With r²SCAN+rVV10, we obtain for nonpolar orthorhombic HfO2 (space group Pbcn) containing uncompensated V_O on 3.12% of the O sites (in-plane lattice fixed to that of the (111)-oriented polar phase under +2% biaxial strain, own lowest-energy orientation, Hf32O62 supercell) a volume per cation site of 35.51 Å³ and a mean in-plane stress (positive if tensile) of 1.7 GPa.

Calculations on gaseous Ir(OMe)3 (name: trimethoxoiridium) with G0W0@ωB97X-D3(BJ)//ωB97X-D3(BJ) (remark: not checked against measurements) yield a binding energy of occupied level 13 (counted from the highest, with levels of like energy grouped) of 30.7 eV.

With LAK on r²SCAN geometries, we obtain for an O atom (bonded to 1 In, 1 Ga and 1 Zn; 2.83 Å from the defect) (the higher in coupling of 2 such) at an O vacancy holding two H (charge 0; as two H on metals; the missing O was bonded to 3 In and 1 Ga; nearest metals Ga at 1.9 Å, In at 2.3 Å, In at 2.4 Å, In at 2.8 Å and Zn at 3.3 Å) in amorphous InGaZnO4 of low density (5.53 g/cm³) (remark: such values missed their lab check; a learned potential made the glass; includes a lasting rearrangement of the glass; the sign means little, as η is near 1) a quadrupole coupling C_Q of ¹⁷O of 3.78 MHz.

Calculations on Si3H8* → SiH3SiH2SiH2* + H* over Si-terminated tetragonal MoSi2(112) in the presence of 9.7 CO per nm² (simulation cell of 1.24 nm² in the surface plane) with harmonic transition-state theory on rev-vdW-DF2 (remark: this method missed its lab check on clean surfaces' barriers; the surface itself rearranges; the layer rearranges into a lower form than its reference; the layer has a lower arrangement that the search missed; counts from the reactant's rearranged layer; the top may be too high, as its layer is in a higher form than the reactant's; may include a further rebuilding of the surface) yield a log10 of the forward rate constant in s⁻¹ (200 °C) of -5.3, a log10 of the forward rate constant in s⁻¹ (300 °C) of -2.2 and a log10 of the forward rate constant in s⁻¹ (400 °C) of 0.0.

Calculations on an O atom (bonded to 2 In and 2 Zn; 3.86 Å from the defect) at interstitial H (charge +1; as a hydroxyl; nearest metals In at 2.6 Å, In at 2.7 Å, In at 2.7 Å, In at 2.8 Å and In at 2.9 Å) in a-In-Zn-O (cation ratio In:Zn = 1:1) with LAK on r²SCAN geometries (remark: such values missed their lab check; a learned potential made the glass) yield a quadrupole coupling C_Q of ¹⁷O of -1.40 MHz.

Calculations on α-PbO2-type TiO2 with 1 Ga and 1 Sb both substituting for Ti per 16 formula units (lowest-energy config. found, stress σ = 0, s.g. P1) with r²SCAN+rVV10 (remark: not checked against measurements; the α-PbO2-type cell's phonons weren't tested) yield a shortest lattice constant of 4.537 Å, a middle lattice constant of 4.903 Å, a longest lattice constant of 5.508 Å, a volume per formula unit of 30.63 Å³ and a largest displacement from an ideal site of 0.11 Å.

Calculations on aqueous acid attack by H3O⁺ on cluster-modeled SiO2 (SiF3-OSi(OH)3) with hydrolytic Si-O bond rupture (2 extra explicit H2O, [etchant] = 1 M, associative pathway) with r²SCAN-D4/SMD//B3LYP-D4 (remark: this method missed its lab check; probably too high, as the hydronium must stay beside the bond) yield a Gibbs energy of the fourth intermediate relative to the separated reactants (adduct, 25 °C) of 59.8 kJ/mol, a Gibbs energy of the fifth transition state relative to the separated reactants (Si-O breaks, 25 °C) of 69.1 kJ/mol and a Gibbs energy of the product complex relative to the separated reactants (25 °C) of 42.7 kJ/mol.

Calculations on an intermediate of the gas-phase ligand exchange Zr(C2H5)Cl3 + Zn(C2H5)2 → Zr(C2H5)2Cl2 + Zn(C2H5)Cl (singlet, with both the old and the new bonds, off the path) with ωB97X-D3(BJ) yield an entropy at 298 K and 1 bar relative to the separated reactants of -210.5 J/(mol K), a Zr-C distance (additional bond between the two reactants) of 2.58 Å, a Zr-C Mayer bond order (additional bond between the two reactants) of 0.26, a Zr-H distance (additional bond between the two reactants) of 2.15 Å, a Zr-H Mayer bond order (additional bond between the two reactants) of 0.16 and a Cl-Zn distance (additional bond between the two reactants) of 2.47 Å.

Calculations on NH-precovered Mo(321) (10.8 NH per nm²) with adsorbed Mo(CO)6 (simulation cell of 1.67 nm² in the surface plane) with optB88-vdW//rev-vdW-DF2 (remark: the same calculation in rev-vdW-DF2 missed its lab check on clean surfaces) yield an adsorption energy (negative if bound) of -0.61 eV.

Calculations on the band of the O-H stretch of weakly hydrogen-bonded OH bonded to Si (the higher in wavenumber of 2 such; 3 modes per cell) at the reacting site before the step O-H* + RuCpEt(CO)2 → O-Ru(C5H5)(CO)2* + C2H6 on α-cristobalite SiO2(101) with 4.9 single silanols per nm² (1.6 nm² cell) with r²SCAN+rVV10 (remark: such values missed their lab check in r2SCAN+rVV10; rough for a hydrogen-bonded group) yield an anharmonic wavenumber (Morse estimate) of 3582 cm-1.

With r²SCAN+rVV10, we obtain for the reaction O-H* + Sn(NEtMe)4 → O-Sn(NEtMe)3* + HNEtMe (first ligand exchange) on hydroxylated rutile SnO2(110) with 4.7 terminal and 4.7 bridging OH groups per nm² (1.29 nm² slab cell) (remark: not checked against measurements; sensitive to the slab's thickness) a reaction energy (from the separated reactants to the separated products, at the best site found) of -1.25 eV.

With DD-PBE0 on HSE06 geometries, we obtain for the point defect S_N in 2H-AlN (0 charge state, S = 1/2, symmetry close to Cs) a net spin on all the Al atoms of 0.64 electrons, a net spin on all the N atoms of 0.36 electrons and a net spin on all the S atoms of 0.00 electrons.

With r²SCAN+rVV10, we obtain for the reaction O-H* + Hf(NEtMe)4 → O-Hf(NEtMe)3* + HNEtMe (first ligand exchange) on hydroxylated m-HfO2(-111) slab carrying 2.3 terminal OH, 2.3 bridging OH and 2.3 H2O per square nanometre (periodic cell with a 1.31 nm² cross section) (remark: not checked against measurements; other bonds change too) a reaction energy (from the separated reactants to the separated products) of -0.80 eV and a desorption energy of the gaseous product of 0.90 eV.

With HSE06 on r²SCAN geometries, we obtain for a Zn atom (bonded to 4 O at 1.96 to 2.04 Å) (the higher in coupling of 2 such) in a-In-Zn-O (cation ratio In:Zn = 1:5) (pristine, quenched model 6) (remark: such values missed their lab check; a learned potential made the glass) a quadrupole coupling C_Q of ⁶⁷Zn of 30.9 MHz.

Calculations on an O atom (bonded to 3 In and 1 Zn; 2.96 Å from the defect) at interstitial H (charge -1; as H on metal; nearest metals Zn at 1.6 Å, Zn at 2.4 Å, In at 2.7 Å, In at 3.3 Å and In at 3.4 Å) in amorphous In-Zn oxide (In:Zn = 2:1) with HSE06 on r²SCAN geometries (remark: such values missed their lab check; a learned potential made the glass; usually not the lowest form at this charge) yield a quadrupole coupling C_Q of ¹⁷O of 0.67 MHz.

With PBEsol ΔSCF on r²SCAN+rVV10 geometries, we obtain for a Cl atom (in ClMoO2; bonded to Mo) of the adsorbed product of the step C-H* + MoO2Cl2 → C-MoO2Cl* + HCl on diamond(111) face saturated with one H per topmost C atom (surface concentration Γ = 1.14 nm⁻²) (remark: not checked against measurements; the product may have lower forms; less sure, as electrons probably drifted into a level that the hole pulls down) a core-level Cl 2p3/2 binding-energy shift (relative to Cl bonded to Mo in gaseous MoO2Cl2) of -3.02 eV.